DFT results

| Formula | Symmetry | System | Theory | Result | lab value |
|---|---|---|---|---|---|
| AgCaTeCl | R-3m, rhombohedral | - | HSE06+D3 | density 4.904 g/cm³; mean distance to the nearest neighbour 2.835 Å; lattice constant a 4.551 Å; lattice constant c 35.23 Å; mean distance from the Te site to its 7 nearest neighbours 3.007 Å | - |
| CdRb2F2I2 | I4/mmm, tetragonal | - | DFT (r2SCAN) | density 4.737 g/cm³; mean distance to the nearest neighbour 2.707 Å; lattice constant a 4.816 Å; lattice constant c 17.39 Å; mean distance from the I site to its first shell of neighbours 2.852 Å | - |
| LuPdSn | P-62m | - | DFT (PBEsol) | density 10.90 g/cm³; mean distance to the nearest neighbour 2.820 Å; lattice constant a 7.453 Å; lattice constant c 3.802 Å; mean distance from the Lu site to its 11 nearest neighbours 3.102 Å | a = 7.513, c = 3.783 Å (Fe2P type) |
| Nb3Ta3S4 | Amm2, orthorhombic | - | r2SCAN+D3(BJ) | density 9.149 g/cm³; mean distance to the nearest neighbour 2.567 Å; lattice constant a 4.690 Å; lattice constant b 4.690 Å; lattice constant c 15.67 Å; mean distance from Nb to its 8 nearest neighbours 2.762 Å | - |
| SnCd2SrSi | I4mm, tetragonal | - | DFT (PBEsol) | density 6.191 g/cm³; mean distance to the nearest neighbour 2.833 Å; lattice constant a 4.601 Å; lattice constant c 11.64 Å; mean distance from the Cd site to its 8 nearest neighbours 3.029 Å | - |
| Ta6PtAg | Pm-3 | - | DFT (r2SCAN) | density 16.53 g/cm³; mean distance to the nearest neighbour 2.650 Å; lattice constant a 5.186 Å; mean distance from the Ta site to its 14 nearest neighbours 3.014 Å | - |
| Cs2Na2PoTe | Imma | - | hybrid DFT (HSE06) | density 4.265 g/cm³; mean distance to the nearest neighbour 3.455 Å; lattice constant a 7.618 Å; lattice constant b 7.623 Å; lattice constant c 17.39 Å; mean distance from Po to its 4 nearest neighbours 3.245 Å | - |
| Cd3Mg2Se5 | R-3m, rhombohedral | - | DFT (r2SCAN) | density 5.882 g/cm³; mean distance to the nearest neighbour 2.788 Å; lattice constant a 3.965 Å; lattice constant c 48.57 Å; mean distance from the Se site to its 6 nearest neighbours 2.804 Å | - |
| HfNiSn (hafnium nickel tin) | P63/mmc, hexagonal | - | DFT (r2SCAN) | density 11.32 g/cm³; mean distance to the nearest neighbour 2.705 Å; lattice constant a 4.442 Å; lattice constant c 6.107 Å; mean distance from the Hf site to its 14 nearest neighbours 2.995 Å | HfNiSn (AgAsMg type, F-43m): density = 10.5 g/cm³ (powder, X-ray density) |
| In3GaAl2Sb6 | P3m1 | - | DFT (r2SCAN) | density 5.158 g/cm³; mean distance to the nearest neighbour 2.722 Å; lattice constant a 4.481 Å; lattice constant c 22.19 Å; mean distance from the Sb site to its 4 nearest neighbours 2.755 Å | - |
| ZnAg2Cl4 | I-42m, tetragonal | - | DFT (PBEsol) | density 3.782 g/cm³; mean distance to the nearest neighbour 2.345 Å; lattice constant a 5.968 Å; lattice constant c 10.43 Å; mean distance from the Ag site to its 4 nearest neighbours 2.545 Å | - |
| LiInGe2O6 | R3 | - | DFT (r2SCAN) | density 6.177 g/cm³; mean distance to the nearest neighbour 1.905 Å; lattice constant a 5.083 Å; lattice constant c 13.08 Å; mean distance from the Li site to its 3 nearest neighbours 2.067 Å | - |
| PbCd3Se2Te2 | Cm | - | DFT (PBEsol) | density 7.659 g/cm³; mean distance to the nearest neighbour 2.901 Å; lattice constant a 13.87 Å; lattice constant b 4.195 Å; lattice constant c 7.253 Å; β of the conventional cell 100.1 ° | - |
| CaAg2Te2 | P-3m1 | - | hybrid DFT (HSE06) | density 6.107 g/cm³; mean distance to the nearest neighbour 2.936 Å; lattice constant a 4.612 Å; lattice constant c 7.542 Å; mean distance from the Ca site to its 6 nearest neighbours 3.193 Å | - |
| Mo5W2Ta | I4/mmm, tetragonal | - | DFT (r2SCAN) | density 13.38 g/cm³; mean distance to the nearest neighbour 2.737 Å; lattice constant a 4.481 Å; lattice constant c 12.71 Å; mean distance from the W site to its 8 nearest neighbours 2.738 Å | - |
| Sn4AgZn3Sc4 | Imm2, orthorhombic | - | DFT (r2SCAN) | density 6.589 g/cm³; mean distance to the nearest neighbour 2.789 Å; lattice constant a 4.604 Å; lattice constant b 13.18 Å; lattice constant c 7.964 Å; mean distance from the Ag site to its 3 nearest neighbours 2.681 Å | - |
| Cd2STe | P3m1, trigonal | - | DFT (PBEsol) | density 5.447 g/cm³; mean distance to the nearest neighbour 2.600 Å; lattice constant a 4.352 Å; lattice constant c 7.147 Å; mean distance from the Cd site to its 4 nearest neighbours 2.676 Å | - |
| AgLaSb | P-6m2, hexagonal | - | DFT (r2SCAN) | density 7.469 g/cm³; mean distance to the nearest neighbour 2.947 Å; lattice constant a 4.659 Å; lattice constant c 4.358 Å; mean distance from the Ag site to its 3 nearest neighbours 2.690 Å | - |
| YMgSiGe2 | P3m1, trigonal | - | DFT (r2SCAN) | density 4.438 g/cm³; mean distance to the nearest neighbour 2.658 Å; lattice constant a 4.336 Å; lattice constant c 6.585 Å; mean distance from the Si site to its 4 nearest neighbours 2.591 Å | - |
| FeRhCoSi | F-43m | +1% uniaxial strain along [001] | DFT (r2SCAN) | density 8.372 g/cm³; mean distance to the nearest neighbour 2.511 Å; shortest distance from Si to its first shell of neighbours 2.511 Å; longest distance from Si to its first shell of neighbours 2.511 Å; mean transverse strain -0.405 % | - |
| Al3CuAgLa | P-6m2, hexagonal | - | DFT (r2SCAN) | density 5.781 g/cm³; mean distance to the nearest neighbour 2.730 Å; lattice constant a 5.540 Å; lattice constant c 4.228 Å; mean distance from the Al site to its 8 nearest neighbours 2.710 Å | - |
| PtSnHfS6 | P3m1, trigonal | - | r2SCAN+rVV10 | density 5.899 g/cm³; mean distance to the nearest neighbour 2.499 Å; lattice constant a 3.607 Å; lattice constant c 17.10 Å; mean distance from the Sn site to its 6 nearest neighbours 2.557 Å | - |
| Rh4TiAl3 | P4/mmm, tetragonal | - | DFT (r2SCAN) | density 8.241 g/cm³; mean distance to the nearest neighbour 2.600 Å; lattice constant a 4.248 Å; lattice constant c 6.034 Å; mean distance from the Al site to its 8 nearest neighbours 2.602 Å | - |
| Ti3Al (trititanium aluminide) | I4/mmm, tetragonal | - | DFT (r2SCAN) | density 4.257 g/cm³; mean distance to the nearest neighbour 2.799 Å; lattice constant a 3.959 Å; lattice constant c 8.492 Å; mean distance from the Al site to its 12 nearest neighbours 2.868 Å | Ti3Al (P63/mmc): density = 4.2 g/cm³ |
| SrCaCd2 | Fm-3m | - | DFT (r2SCAN) | density 4.808 g/cm³; mean distance to the nearest neighbour 3.407 Å; lattice constant a 7.868 Å; mean distance from the Cd site to its 8 nearest neighbours 3.407 Å | - |
| Sc2InYN4 | R3m | - | DFT (r2SCAN) | density 5.811 g/cm³; mean distance to the nearest neighbour 2.300 Å; lattice constant a 3.296 Å; lattice constant c 31.86 Å; mean distance from the Y site to its 6 nearest neighbours 2.374 Å | - |
| Au4S4IBr3 | P1 | - | r2SCAN+D3(BJ) | density 6.853 g/cm³; mean distance to the nearest neighbour 2.324 Å; lattice constant a 5.790 Å; lattice constant b 7.534 Å; lattice constant c 7.547 Å; mean distance from Br to its nearest neighbour 2.469 Å | - |
| TiRh | P2/m | - | DFT (r2SCAN) | density 8.506 g/cm³; mean distance to the nearest neighbour 2.612 Å; lattice constant a 4.481 Å; lattice constant b 2.953 Å; lattice constant c 6.865 Å; β of the conventional cell 103.5 ° | TiRh (phase not stated): density = 8.31 g/cm³ |
| BiTaO5 | C2/c, monoclinic | - | DFT (r2SCAN) | density 6.546 g/cm³; mean distance to the nearest neighbour 1.904 Å; lattice constant a 7.222 Å; lattice constant b 9.465 Å; lattice constant c 7.536 Å; β of the conventional cell 112.2 ° | - |
| Sc2NaCuO4 | R-3m | 2 + 2 superlattice | hybrid DFT (HSE06) | density 3.689 g/cm³; mean distance to the nearest neighbour 2.008 Å; lattice constant a 3.225 Å; lattice constant c 72.10 Å; mean distance from Cu to its 2 nearest neighbours 1.838 Å; mean distance from Na to its 2 nearest neighbours 2.102 Å | - |
| Ba2ZnMoO6 | Fm-3m | - | DFT (PBEsol) | density 6.736 g/cm³; mean distance to the nearest neighbour 2.127 Å; lattice constant a 8.065 Å; mean distance from the Mo site to its 6 nearest neighbours 1.922 Å | a = 8.103 Å |
| B5AlP4As2 | P3m1, trigonal | - | DFT (r2SCAN) | density 3.590 g/cm³; mean distance to the nearest neighbour 1.971 Å; lattice constant a 3.357 Å; lattice constant c 16.81 Å; mean distance from the B site to its 4 nearest neighbours 1.990 Å | - |